DFT results

Q: What does r2SCAN+rVV10 give for GaHg$_{2}$CuTe$_{4}$ (I$\bar{4}$2m) (temperature: 300) (remark: without scattering by electrons)?
A: The lattice thermal conductivity along the most conductive direction at 300 K (BTE, r2SCAN) is 1.60 W/(m·K), the r2SCAN-BTE orientationally averaged lattice thermal conductivity at 300 K in the isotopically pure limit is 1.41 W/(m·K), the lattice thermal conductivity κ$_{a}$ at 300 K from r2SCAN BTE calculations is 1.60 W/(m·K), the BTE-calculated b-direction phonon thermal conductivity κ$_{ph}$ at 300 K in r2SCAN is 1.60 W/(m·K) and the lattice thermal conductivity along [001] at 300 K obtained by solving the BTE with r2SCAN force constants is 1.01 W/(m·K).

Q: What does r²SCAN give for TaScBe$_{2}$O$_{6}$ (R$\bar{3}$) (temperature: 300)?
A: The lattice thermal conductivity along the most conductive direction at 300 K (BTE, r2SCAN) is 13.40 W/(m·K), the r2SCAN-BTE orientationally averaged lattice thermal conductivity at 300 K in the isotopically pure limit is 12.62 W/(m·K), the Γ$_{4ph}$/Γ$_{total}$ of heat-carrying phonons at 300 K (r2SCAN, BTE) is 3.4 %, the phonon MFP at 50% of cumulative κ$_{L}$ at 300 K from the Boltzmann transport equation with r2SCAN is 83.2 nm, the lattice thermal conductivity κ$_{a}$ at 300 K from r2SCAN BTE calculations is 13.40 W/(m·K) and the BTE-calculated b-direction phonon thermal conductivity κ$_{ph}$ at 300 K in r2SCAN is 13.40 W/(m·K).

Task: estimate the r²SCAN result for Nb$_{4}$Zr$_{2}$Hf$_{2}$AgBa$_{4}$Rb$_{3}$O$_{24}$ (Cmm2) (temperature: 300).
Answer: lattice thermal conductivity along the most conductive direction at 300 K (BTE, r2SCAN) 3.36 W/(m·K), r2SCAN-BTE orientationally averaged lattice thermal conductivity at 300 K in the isotopically pure limit 3.22 W/(m·K), Γ$_{4ph}$/Γ$_{total}$ of heat-carrying phonons at 300 K (r2SCAN, BTE) 15.1 %, phonon MFP at 50% of cumulative κ$_{L}$ at 300 K from the Boltzmann transport equation with r2SCAN 5.5 nm, lattice thermal conductivity κ$_{a}$ at 300 K from r2SCAN BTE calculations 3.13 W/(m·K) and BTE-calculated b-direction phonon thermal conductivity κ$_{ph}$ at 300 K in r2SCAN 3.14 W/(m·K)

Task: estimate the r²SCAN result for Cd$_{5}$OS$_{4}$ (I$\bar{4}$m2).
Answer: lattice thermal conductivity along the most conductive direction at 300 K (BTE, r2SCAN) 6.86 W/(m·K) and r2SCAN lattice thermal conductivity for 50 nm grains normalized to the bulk value at 300 K 46 %

Task: estimate the r²SCAN result for Pt$_{2}$Y$_{2}$O$_{7}$ (Pnma).
Answer: lattice thermal conductivity along the most conductive direction at 300 K (BTE, r2SCAN) 6.65 W/(m·K)

Q: What does r²SCAN give for Cd2SnSiAs4 (I-4) (temperature: 300, grain: 50)?
A: The lattice thermal conductivity along the most conductive direction at 300 K (BTE, r2SCAN) is 6.34 W/(m·K), the r2SCAN-BTE orientationally averaged lattice thermal conductivity at 300 K in the isotopically pure limit is 6.19 W/(m·K), the Γ$_{4ph}$/Γ$_{total}$ of heat-carrying phonons at 300 K (r2SCAN, BTE) is 14.2 %, the phonon MFP at 50% of cumulative κ$_{L}$ at 300 K from the Boltzmann transport equation with r2SCAN is 229.8 nm, the lattice thermal conductivity κ$_{a}$ at 300 K from r2SCAN BTE calculations is 6.34 W/(m·K) and the BTE-calculated b-direction phonon thermal conductivity κ$_{ph}$ at 300 K in r2SCAN is 6.34 W/(m·K).

Q: What does r²SCAN give for delafossite CuInO2 (R-3m)?
A: The lattice thermal conductivity along the most conductive direction at 300 K (BTE, r2SCAN) is 37.50 W/(m·K).

Task: estimate the r2SCAN+rVV10 result for AlBeCdCuTe$_{4}$ (I$\bar{4}$) (temperature: 300).
Answer: lattice thermal conductivity along the most conductive direction at 300 K (BTE, r2SCAN) 7.76 W/(m·K), r2SCAN-BTE orientationally averaged lattice thermal conductivity at 300 K in the isotopically pure limit 7.72 W/(m·K), Γ$_{4ph}$/Γ$_{total}$ of heat-carrying phonons at 300 K (r2SCAN, BTE) 15.2 %, phonon MFP at 50% of cumulative κ$_{L}$ at 300 K from the Boltzmann transport equation with r2SCAN 184.3 nm, lattice thermal conductivity κ$_{a}$ at 300 K from r2SCAN BTE calculations 7.76 W/(m·K) and BTE-calculated b-direction phonon thermal conductivity κ$_{ph}$ at 300 K in r2SCAN 7.76 W/(m·K)

Q: What does r2SCAN+rVV10 give for Al$_{2}$MgSiP$_{4}$ (Pmn2$_{1}$) (temperature: 300, grain: 20)?
A: The lattice thermal conductivity along the most conductive direction at 300 K (BTE, r2SCAN) is 34.75 W/(m·K), the r2SCAN-BTE orientationally averaged lattice thermal conductivity at 300 K in the isotopically pure limit is 35.01 W/(m·K), the Γ$_{4ph}$/Γ$_{total}$ of heat-carrying phonons at 300 K (r2SCAN, BTE) is 6.8 %, the phonon MFP at 50% of cumulative κ$_{L}$ at 300 K from the Boltzmann transport equation with r2SCAN is 242.2 nm, the lattice thermal conductivity κ$_{a}$ at 300 K from r2SCAN BTE calculations is 34.50 W/(m·K) and the BTE-calculated b-direction phonon thermal conductivity κ$_{ph}$ at 300 K in r2SCAN is 34.01 W/(m·K).

Task: estimate the r2SCAN+rVV10 result for TaAg$_{3}$Te$_{4}$ (P$\bar{4}$3m) (temperature: 300).
Answer: lattice thermal conductivity along the most conductive direction at 300 K (BTE, r2SCAN) 2.20 W/(m·K), r2SCAN-BTE orientationally averaged lattice thermal conductivity at 300 K in the isotopically pure limit 2.21 W/(m·K), Γ$_{4ph}$/Γ$_{total}$ of heat-carrying phonons at 300 K (r2SCAN, BTE) 34.1 %, phonon MFP at 50% of cumulative κ$_{L}$ at 300 K from the Boltzmann transport equation with r2SCAN 83.7 nm, lattice thermal conductivity κ$_{a}$ at 300 K from r2SCAN BTE calculations 2.20 W/(m·K) and BTE-calculated b-direction phonon thermal conductivity κ$_{ph}$ at 300 K in r2SCAN 2.20 W/(m·K)

Q: What does r2SCAN+rVV10 give for ScSbTe$_{3}$ (C2/c) (temperature: 300)?
A: The lattice thermal conductivity along the most conductive direction at 300 K (BTE, r2SCAN) is 1.57 W/(m·K), the r2SCAN-BTE orientationally averaged lattice thermal conductivity at 300 K in the isotopically pure limit is 1.35 W/(m·K), the Γ$_{4ph}$/Γ$_{total}$ of heat-carrying phonons at 300 K (r2SCAN, BTE) is 7.4 %, the phonon MFP at 50% of cumulative κ$_{L}$ at 300 K from the Boltzmann transport equation with r2SCAN is 35.6 nm, the lattice thermal conductivity κ$_{a}$ at 300 K from r2SCAN BTE calculations is 0.99 W/(m·K) and the BTE-calculated b-direction phonon thermal conductivity κ$_{ph}$ at 300 K in r2SCAN is 1.47 W/(m·K).

Q: What does r²SCAN give for ZnCu$_{2}$SiSe$_{4}$ (I$\bar{4}$) (temperature: 300)?
A: The lattice thermal conductivity along the most conductive direction at 300 K (BTE, r2SCAN) is 4.78 W/(m·K), the r2SCAN-BTE orientationally averaged lattice thermal conductivity at 300 K in the isotopically pure limit is 4.80 W/(m·K), the Γ$_{4ph}$/Γ$_{total}$ of heat-carrying phonons at 300 K (r2SCAN, BTE) is 14.3 %, the phonon MFP at 50% of cumulative κ$_{L}$ at 300 K from the Boltzmann transport equation with r2SCAN is 129.8 nm, the lattice thermal conductivity κ$_{a}$ at 300 K from r2SCAN BTE calculations is 4.75 W/(m·K) and the BTE-calculated b-direction phonon thermal conductivity κ$_{ph}$ at 300 K in r2SCAN is 4.75 W/(m·K).